{"compound": "cubic W2CsN6", "space_group": "Fd-3m, No. 227", "system": "at a pressure of 10 GPa", "method": "DFT (PBE)", "density of states within about 0.4 eV of the Fermi energy [states/eV per atom]": 0.925}
{"compound": "monoclinic Al3In2CuO8", "space_group": "Cm, No. 8", "system": "under biaxial strain of -1.6% in the (001) plane", "method": "DFT (PBE)", "remark": "doubtful", "density of states within about 0.4 eV of the Fermi energy [states/eV per atom]": 0.114}